The (001) face of tetragonal CdSe in P4₂/mnm (8.6 Å thick) was studied in HSEsol, where its E_vac − E_CBM equals 4.05 eV. Experiment gives CdSe (wurtzite, P63mc) an electron affinity of 4.95 eV (300 K).
Within DFT (PBEsol), a neutral Sc vacancy (V_Sc) (13-fold site) in orthorhombic Sc₄CSe₃ in Cmmm (32-atom supercell) is found to have a density of electronic states g(E) within roughly 0.4 eV on either side of the Fermi level of 0.313 states/eV per atom.
Within PET-OMAD-S (machine-learned potential), tetragonal Ag₂LiPSe₄ in I-42m is found to have a C44 of 17.65 GPa, a highest Γ-point phonon frequency of the simulation cell of 390.4 cm-1, an enthalpy of mixing ΔH_mix from the I-42m end members Li₃PSe₄ and Ag₃PSe₄ of -0.350 meV per atom, a Poisson's ratio (Hill) of 0.375, a polycrystalline longitudinal sound velocity of 3.392 km/s and a transverse elastic wave velocity in the polycrystal of 1.518 km/s.
Within r2SCAN meta-GGA, the (100) face of tetragonal MgBa₂F₆ in I4/mmm (6.0 Å thick) is found to have an E_vac − E_CBM of 1.22 eV.
trigonal Zn₂SrSb₂O₈ in P-3 was studied in DFT (PBEsol), where its cell volume per atom equals 17.1 Å³ per atom.
Within DFT (PBEsol), P incorporated on the Se sublattice (P_Se) (next to 3 Cu and 1 Hf) in triclinic HfCu₂Se₂Te in P-1 (1 in every 8 substituted) is found to have a theoretical HOMO-LUMO gap of 0.000 eV.
Within DFT (PBEsol), a neutral Ta vacancy (V_Ta) (next to 12 Fe, 3 Ga and 1 Nb) in trigonal GaFe₈NbTa₂ in P3m1 (36-atom supercell) (remark: doubtful: the result may have an error that comes from the set-up or the analysis) is found to have a total spin magnetic moment of the cell of 14.08 μ_B.
Within r2SCAN meta-GGA, a neutral Pd vacancy (V_Pd) in orthorhombic PdMg₄Ba in Pmma (24-atom supercell, elemental reference states) is found to have a formation enthalpy of 2.13 eV.
A neutral Y antisite on the Sc site (Y_Sc) in tetragonal Sc₂Y₂Ge₂N in I4/mmm (35-atom supercell, elemental reference states) was studied in vdW-DF-cx (remark: doubtful: it includes the strain energy of another functional's geometry), where its formation enthalpy equals 0.74 eV.
Within HSE06 hybrid DFT, zeta-Ti₄N₃ is found to have a theoretical VBM–CBM gap of 0.00 eV.
Within PBEsol+SOC, Bi incorporated on the Se sublattice (Bi_Se) in zinc blende MgSe (1 in every 27 substituted) (remark: doubtful: the moment doesn't fit the electron count, so bands are partly filled on this k-mesh) is found to have a theoretical largest E_g near the Fermi energy of 0.917 eV and a theoretical HOMO-LUMO gap of 0.000 eV. In experiments on undoped MgSe (zinc blende, F-43m), the band gap is 4.05 eV (300 K).
rhombohedral Al₆Ag in R-3m was studied in DFT (PBEsol), where its bulk modulus K equals 89 GPa.
I incorporated on the Te sublattice (I_Te) in triclinic Sn₃S₃Se₂Te in P1 (1 in every 4 substituted) was studied in HSE06+D3(BJ), where its substitution energy E_sub equals -0.60 eV.
Within r2SCAN meta-GGA, a neutral Mg antisite on the Au site (Mg_Au) (next to 6 Au and 8 Mg) in tetragonal Au₃Mg₄Ge in P4/mmm (32-atom supercell, elemental reference states) is found to have a formation enthalpy of 1.00 eV.
Within DFT (PBEsol), the (010) surface of Ca2N2I in C2/c (6.1 Å film) is found to have a work function of 2.66 eV.
Within r²SCAN+D3(BJ), C incorporated on the B sublattice (C_B) in rhombohedral Pd₆La₂B in R-3m (1 in every 4 substituted) is found to have a substitution energy E_sub of 2.21 eV.
The (100) face of tetragonal Cu₃Ag₂ in P4/mmm (4.2 Å thick) was studied in HISS, where its theoretical VBM–CBM gap equals 0.00 eV.
A neutral C vacancy (V_C) (next to 6 Ta) in monoclinic WTa₅C₆ in C2/m (36-atom supercell) was studied in r2SCAN meta-GGA, where its density of electronic states g(E) within roughly 0.4 eV on either side of the Fermi level equals 0.338 states/eV per atom.
Within DFT-LDA, the (0001) surface of NpPd3 in P63/mmc (7.1 Å film) is found to have a work function of 4.28 eV.
A neutral O vacancy (V_O) (site 4 of 4) in triclinic CaB₂O₄ in P1 (28-atom supercell) was studied in HSE06 hybrid DFT, where its theoretical largest E_g near the Fermi energy equals 5.219 eV and its theoretical HOMO-LUMO gap equals 5.219 eV.
Bi incorporated on the Hf sublattice (Bi_Hf) (4-fold site) in tetragonal Hf₃Ge₂ in P4/mbm (1 in every 18 substituted) was studied in r2SCAN meta-GGA, where its substitution energy E_sub equals 3.12 eV.
Within HSE06 hybrid DFT, the (10-10) face of hexagonal PdTe (7.2 Å thick) (remark: doubtful) is found to have a work function of 4.92 eV.
Within DSH, orthorhombic CN in Pnnm is found to have a theoretical largest E_g near the Fermi energy of 5.967 eV and a theoretical HOMO-LUMO gap of 5.967 eV.
The (11-20) face of rhombohedral ordered Ga₀.₄Al₀.₆P in R3m (5.8 Å thick) was studied in HSEsol, where its theoretical VBM–CBM gap equals 1.09 eV.